a-Si3N4 (4.3 F nm⁻², 4.3 NH nm⁻²), etch step (*N)2SiF2 + CH3F(g) → (*N)SiF3 + *N(CH3) (CH3F breaking the Si-N back bond; once the site has reacted with 1 HF), site: Si, initial bonds: F 1.58 Å, F 1.58 Å, N 1.72 Å, N 1.74 Å, bond broken: 1.72 Å, cell area: 1.16 nm² by transition-state theory on RPBE//r²SCAN+rVV10 (remark: r2SCAN+rVV10 missed its lab check on barriers; its edge-sharing tetrahedra may be unusually reactive; one patch of a glass that a learned potential made; one site of one small amorphous model; the surface is metastable, as it has a lower form) → log10 reaction rate (s⁻¹ per free site, from gas, 1 Torr, 25 °C) -48.3, log10 reaction rate (s⁻¹ per free site, from gas, 1 Torr, 250 °C) -26.7, log10 reaction rate (s⁻¹ per free site, from gas, 1 Torr, 600 °C) -14.9
*CH3CH2OH → *CH2CH2OH + *H over Co(0001) by rev-vdW-DF2 (remark: this method missed its lab check) → activation energy from the adsorbed reactant 0.83 eV, TS energy vs. gas-phase reactant 0.19 eV
*HCO → *CO + *H over Mo(321) by rev-vdW-DF2 → length of the breaking C-H bond in the transition state 1.51 Å, imaginary frequency of the transition state (magnitude, rigid slab) 812 cm⁻¹, net QTAIM charge on the adsorbate in the transition state -1.33 e, change in forward activation energy on including zero-point energy -0.17 eV
the reaction Mo(NH3)Br3* → Mo(NH2)Br3* + H* on Mo/N-terminated β-Mo2N(001) by rev-vdW-DF2 (remark: this method puts whole depositions too far uphill) → ΔE_rxn (species adsorbed separately) -1.16 eV